| Formula | Space group | Functional | Energy relative to the composition-weighted average of InGaAs₂ and InGaN₂ in their P4̄m2 forms [meV atom⁻¹] |
|---|---|---|---|
| In₂Ga₂AsN₃ | Fmm2 | DFT (PBEsol) | 157.7 |